r²SCAN on r²SCAN+rVV10 geometries run on Zr₂Al₂O₇ in the amorphous state, reaction Zr-O + H2O → Zr-OH + H-O of one molecule with one Zr-O bond, lowest found in a search over such bonds (remark: the same calculation in r2SCAN+rVV10 missed its lab check on reaction energies; a learned potential made the glass; the search is unsure in glasses with a metal) finished: reaction energy relative to the gas-phase molecule and the pristine glass (negative = exothermic) = -0.70 eV
r²SCAN-D4//ωB97X-D3(BJ) run on the gas-phase dissociation CdCl2 → CdCl + Cl (remark: not checked against measurements) finished: energy required to break the bond at T = 0 K = 3.86 eV
ωB97M-V/SMD//B3LYP-D4 run on second transition state in the aqueous oxidation of the Si-Ge bond of Si(SiH3)2(OH)-GeH3 (a cluster model of SiGe) by H2O2, 3 further explicit waters, etchant at 1 mol/L, multistep oxidation; at this point: H transfer finished: Si-Ge Wiberg bond order (bond to the leaving group) = 0.70, intrinsic atomic orbital (IAO) charge on the Si center = 0.75 e, IAO charge on the leaving Ge = -0.03 e
LAK on r²SCAN geometries run on amorphous InGaZnO₄ cooled from the melt at 3 K/ps, O atom (bonded to 1 In and 2 Ga; 3.24 Å from the defect) at an O vacancy (charge 0; the missing O was bonded to 1 In, 1 Ga and 2 Zn; nearest metals Zn at 1.4 Å, Zn at 1.7 Å, In at 2.3 Å, Ga at 2.7 Å and Ga at 3.1 Å) (remark: such values missed their lab check; a learned potential made the glass; includes a lasting rearrangement of the glass) finished: nuclear quadrupole coupling constant C_Q of ¹⁷O = 3.32 MHz
HISS run on a-InGaZnO (In:Ga:Zn = 3:1:1) with one O atom replaced by N, at an O site originally bonded to Zn at 1.96 Å, Zn at 2.06 Å, In at 2.08 Å, Zn at 2.14 Å (remark: a learned potential made the glass; not checked against measurements, and a related check on crystals missed; one site in one model) finished: (+1/-1) thermodynamic transition level below the conduction band edge = 0.69 eV, (+1/-1) thermodynamic transition level above the valence band edge = 2.62 eV
r²SCAN+rVV10 run on 4H-SiC(0001), with one OH on each top Si atom, surface O atom (bonded to H and Si, and to O of the adsorbate; donating an H bond to O; level with the adsorbate-free surface's top heavy atom) beside adsorbed atomic O, coverage 1.02 per nm² (remark: an idealized termination; at best metastable, as a reacted form is lower) finished: O–H bond length = 0.99 Å, O–Si bond length = 1.76 Å, d(O–O) to the adsorbate = 1.47 Å, d(H···O) of the donated H-bond = 1.82 Å
r²SCAN+rVV10//rev-vdW-DF2 run on CHCHO on Co(0001) (remark: the same calculation in rev-vdW-DF2 missed its lab check) finished: ΔEf (vs. CH₄(g), H₂O(g), H₂(g)) = 2.35 eV
r2SCAN meta-GGA run on GaN (wurtzite), Gd content 16.7% of cation sites, (0001) film at -1% biaxial strain, one quasi-random Ga40Gd8N48 cell, lowest unconstrained path found for polarization reversal in 48 formula units (remark: not checked against measurements) finished: energy barrier for polarization reversal = 91.9 meV per formula unit
r²SCAN ΔSCF on r²SCAN+rVV10 geometries run on Mo(110), with half a layer of O in threefold hollows (2×1), C atom (bonded to 2 C and N) of intact adsorbed aniline, coverage 0.89 per nm² (remark: not checked against measurements) finished: core-level C 1s binding-energy shift (relative to C bonded to N and 2 C in gaseous aniline, after adding the adsorbate-free surface's work function) = -0.63 eV, initial-state part of the C 1s shift (relative to C bonded to N and 2 C in gaseous aniline, after adding the adsorbate-free surface's work function) = 1.50 eV, final-state (screening) part of the C 1s shift (relative to C bonded to N and 2 C in gaseous aniline, after adding the adsorbate-free surface's work function) = -2.13 eV
HSE06 hybrid DFT run on Si, Mo_{Si} defect, net spin 2 μB at charge 0 and 1 μB at charge -1 (remark: such values missed their lab check) finished: Franck–Condon energy EFC in final charge state 0, from the ground-state geometry of initial charge state -1 = 0.06 eV, electron–phonon coupling strength (Huang–Rhys factor) in charge state 0, from the geometry of charge state -1 = 1.8, effective phonon energy ħΩ in charge state 0, along the 0/-1 configuration coordinate = 35 meV, Franck–Condon energy EFC in final charge state -1, from the ground-state geometry of initial charge state 0 = 0.06 eV, electron–phonon coupling strength (Huang–Rhys factor) in charge state -1, from the geometry of charge state 0 = 1.8, effective phonon energy ħΩ in charge state -1, along the 0/-1 configuration coordinate = 35 meV
HSE06 on r²SCAN+rVV10 geometries run on polar orthorhombic (Pca2_1) Hf₀.₅Zr₀.₅O₂, Nb on 12.5% of cation sites, compensating cation vacancies on 3.12% of cation sites, stress-free, one quasi-random Zr14Hf13Nb4O64 cell, lowest unconstrained path found for polarization reversal in 32 formula units (remark: not checked against measurements) finished: energy barrier for polarization reversal = 35.1 meV per formula unit
B2GP-PLYP-D3(BJ)//ωB97X-D3(BJ) run on gas-phase dissociative electron attachment e⁻ + Fe(dmbd)(CO)2 → Fe(dmbd)(CO)⁻ + CO, dmbd: 2,3-dimethylbutadiene (remark: not checked against measurements; a ground state's spin is unsure; spin-contaminated) finished: 0 K thermochemical limit for the reaction = 1.04 eV
ωB97X-D3(BJ) run on gaseous MoCl2, name: molybdenum dichloride finished: Hirshfeld charge q(Mo) = 0.50 e, Hirshfeld partial charge on each chlorine atom = -0.25 e, Hirshfeld spin on Mo = 3.74, Hirshfeld spin population on each Cl atom = 0.13
one-shot HSE06 on r²SCAN+rVV10 orbitals and geometries run on a free-standing (001) film of 7 cation layers cut from polar orthorhombic (Pca21) ZrO2, polar axis c, bare, faces named by its polarization as cut (remark: not checked against measurements; the film left that phase as it relaxed, and what it became depends on the search) finished: surface excess energy per unit area relative to the parent crystal, averaged over both sides = 1.332 J m-2, E − E(bulk monoclinic P21/c) = 379.3 meV per cation
transition-state theory on ωB97M-V//r²SCAN+rVV10 run on methylated amorphous SiO2 (a model of SiOCH), with 2.8 Si-CH3 and 1.4 OH per nm², reaction O-H* + MoO2Br2 → O-MoOBr2(OH)*, 1.45 nm² cell, gas at 10 Pa (remark: r2SCAN+rVV10 missed its lab check on sticking probabilities; one patch of a glass that a learned potential made; the product can fall back, so it assumes a further step that takes 1 s; the slab may have a lower form; with estimated vibrations) finished: lg(r_net / s⁻¹) per site, competing pathways excluded, T = 150 °C = -9.1, lg(r_net / s⁻¹) per site, competing pathways excluded, T = 250 °C = -10.1, lg(r_net / s⁻¹) per site, competing pathways excluded, T = 350 °C = -10.8, lg(r_net / s⁻¹) per site, competing pathways excluded, T = 450 °C = -11.3
r2SCAN meta-GGA run on amorphous In-Ga-Zn-O (In:Ga:Zn = 5:1:3), O atom (bonded to 3 In and 1 Zn at 2.08 to 2.23 Å), defect-free, quenched sample 1 (remark: such values missed their lab check; a learned potential made the glass) finished: nuclear quadrupole coupling constant C_Q of ¹⁷O = -3.69 MHz, ηQ = 0.37
scalar-relativistic MP2 run on neutral K atom interacting with a neutral Te atom in vacuum, lowest electronic state found, head-on collision, by centre-of-mass energy (remark: not checked against measurements) finished: classical turning point at 1 eV = 2.205 Å, classical turning point at 3 eV = 2.056 Å, classical turning point at 10 eV = 1.780 Å, classical turning point at 30 eV = 1.474 Å, classical turning point at 100 eV = 1.155 Å, classical turning point at 300 eV = 0.861 Å
a collision-limit estimate on ωB97M(2)//PBE0-D3(BJ) run on gas-phase reaction GeCl3(OEt) → GeCl2(OEt) + Cl (remark: not checked against measurements) finished: upper-bound log10 k(p→∞) at 200 °C, with k in s⁻¹ = -24.9, upper-bound log10 k(p→∞) at 300 °C, with k in s⁻¹ = -17.5, upper-bound log10 k(p→∞) at 400 °C, with k in s⁻¹ = -12.4
r²SCAN-D4//ωB97X-D3(BJ) run on loss of neutral NH₂ on electron ionization of gas-phase Mo(NH₂) to leave Mo⁺ and 2 free electrons (remark: not checked against measurements; a structure keeps a stray imaginary mode) finished: 0 K thermochemical limit for the reaction = 10.07 eV
r2SCAN meta-GGA run on stack of amorphous Al2O3 on β-Ga2O3(-201), interface 2 (remark: one small model of the interface; the same calculation in HSE06 missed its lab check) finished: valence band offset (VBM of β-Ga2O3 less that of amorphous Al2O3) = -0.67 eV, conduction band offset (CBM of amorphous Al2O3 less that of β-Ga2O3) = 2.02 eV
scalar-relativistic LDA run on neutral In atom interacting with a neutral Ir atom in vacuum, lowest electronic state found, relative to the separate atoms (remark: not checked against measurements; lacks spin-orbit coupling, which matters here) finished: interaction energy ΔE_int at 1.8 Å = 4.568 eV, interaction energy ΔE_int at 2 Å = -1.197 eV, interaction energy ΔE_int at 2.2 Å = -3.300 eV, interaction energy ΔE_int at 2.4 Å = -3.852 eV
HISS run on a-InGaZnO (In:Ga:Zn = 2:2:1) with one O atom replaced by F, at an O site originally bonded to Zn at 1.98 Å, Zn at 1.99 Å, In at 2.13 Å, In at 2.33 Å, Fermi level at the conduction band minimum, against ½F2 and ½O2 (remark: a learned potential made the glass; not checked against measurements; one site in one model) finished: charged-state formation energy (q = +1) = -0.67 eV, charged-state formation energy (q = -1) = -0.48 eV
HSE06 on r²SCAN geometries run on a-InGaO (In:Ga = 1:2), O atom (bonded to 1 In and 2 Ga; 3.94 Å from the defect) at interstitial H (charge +1; as a hydroxyl; nearest metals Ga at 2.3 Å, In at 2.5 Å, Ga at 2.7 Å, Ga at 2.8 Å and In at 3.1 Å) (remark: such values missed their lab check; a learned potential made the glass) finished: nuclear quadrupole coupling constant C_Q of ¹⁷O = 6.71 MHz
RPBE//rev-vdW-DF2 run on atomic Rh adsorbed on Rh(111) precovered with 9.9 AlF per nm², 1.01 nm² cell (remark: the same calculation in rev-vdW-DF2 missed its lab check on clean surfaces) finished: formation energy relative to Rh(s) = -0.30 eV, change in adsorption energy relative to the clean surface (positive = weaker binding) = -1.66 eV